Calculated properties

Formula, Space group, Case, Theory, Remark, Result
Co4Mn2Pt3, No. 12, -3.6% biaxial strain in the (001) plane, PBEsol+DMFT, -, largest lasting magnetic moment of any d shell in the paramagnetic regime 2.973 Bohr magnetons; max. instantaneous d moment 3.301 Bohr magnetons
W3MoO12, Pmm2, -0.5% biaxial strain in the (010) plane, SevenNet-l3i5 (machine-learned potential), -, total energy per atom referenced to zero strain 0.516 meV atom⁻¹; average in-plane stress (σxx + σyy)/2 (tensile > 0) -1.157 GPa
LiO4Se, No. 2, -, HSE06, -, calculated energy gap 5.13 eV
Al2S4Zn, No. 164, -, PBEsol+D3(BJ), doubtful: it includes the strain energy of another functional's geometry, formation energy per atom -0.99 eV per atom
ordered Mg0.25Cd0.25Hg0.5Se, No. 160, R3m order with 40% unlike pairs, PBEsol, -, relative energy vs. the R3m ordering with 20% heteroatomic pairs 0.981 meV atom⁻¹
AlW7, P4/mmm, -, MS-PBEl, -, D(E) averaged from about 0.2 eV below to about 0.2 eV above EF 0.567 states/eV per atom
Y3Tl, Pm-3m, -1.5% biaxial strain in the (111) plane, r²SCAN, -, volume 28.1 Å³ per atom
Hf4IrNi3, R-3m, -, HSE06, -, D(E) averaged from about 0.2 eV below to about 0.2 eV above EF 0.719 states/eV per atom
Sc4ZrO, C2/c, +1.5% uniaxial strain along [100], r²SCAN, -, d_max from Sc to its first coordination shell 2.272 Å; average transverse strain -0.376 %
Pb2CdSn2S5, R-3m, -0.5% biaxial strain in the (0001) plane, PBEsol, -, volume 23.5 Å³ per atom
Sb2AsO2, C2/m, -, r2SCAN+D3(BJ), -, calculated smallest direct gap 0.437 eV
SbSrZr, No. 139, +2.4% biaxial strain in the (001) plane, PBEsol, -, calculated energy gap 0.00 eV
V2MoSe6, P-6m2, -, PBEsol+DMFT, -, largest lasting magnetic moment of any d shell in the paramagnetic regime 0.593 Bohr magnetons; max. instantaneous d moment 1.865 Bohr magnetons; quasiparticle mass enhancement factor m*/mb 1.630
InPt3Sc4, No. 166, -, PET-OMat-S (machine-learned potential), without LO-TO splitting, top zone-centre optical mode 234 1/cm
ordered Cd0.8Zn0.2Se0.6S0.2Te0.2, No. 5, C2 order with 50% unlike pairs, Stillinger-Weber (force field), -, shear sound speed (polycrystalline) 2.254 km/s; elastic Debye temperature θD 248.8 K
S2Sn, -, "two-dimensional (2D) nanosheet, +1.2% biaxial strain in its plane", PBEsol, -, lowest Γ-point phonon frequency excluding acoustic modes (imaginary reported as negative) 192.1 1/cm
F5OZr2, No. 139, -, SevenNet-l3i5 (machine-learned potential), -, bulk modulus 109 GPa
P4V, No. 15, +1.5% biaxial strain in the (100) plane, r²SCAN, -, volume 16.1 Å³ per atom
InCuAl2O4, P-6m2, -0.75% uniaxial strain along [11-20], r²SCAN, -, lowest Γ-point phonon frequency excluding acoustic modes (imaginary reported as negative) 60.58 1/cm
Sc3SbTe2, C2/m, C2/m order, r²SCAN, -, D(E) averaged from about 0.4 eV below to about 0.4 eV above EF 0.625 states/eV per atom; total-energy difference E − E(ordered Immm) -0.959 meV atom⁻¹
Mg4PtRh, No. 65, -, PET-OMat-S (machine-learned potential), -, bulk modulus 64 GPa
AlBiHfPt2Zr, No. 82, +2% uniaxial strain along [001], r²SCAN, -, cell length a 6.307 Å; c 12.91 Å; ρ_calc 11.58 g cm⁻³; average nearest-neighbor distance ⟨dNN⟩ 2.675 Å; minimum first-shell distance around Bi 2.820 Å; d_max from Bi to its first coordination shell 3.296 Å
Al6NiTi, No. 5, -, PBEsol, -, volume 14.7 Å³ per atom
Au8ScTa, No. 83, -, r²SCAN, -, D(E) averaged from about 0.2 eV below to about 0.2 eV above EF 0.300 states/eV per atom